Simulation summary

Q: What does r²SCAN+D3(BJ) give for a sheet of monoclinic VTe$_{2}$ (1-layer slab)?
A: The DOS within ~0.2 eV of E$_{F}$ is 0.353 states/eV per atom, the spin polarisation near the Fermi level is 53.08 % and the largest local spin magnetic moment μ$_{spin}$ is 1.621 Bohr magnetons.

Task: estimate the PBE0 result for MgZn3S2Se2 (R3m).
Answer: calculated largest eigenvalue gap in the neighborhood of the Fermi level 3.330 eV and calculated E$_{gap}$ (HOMO-LUMO) 3.330 eV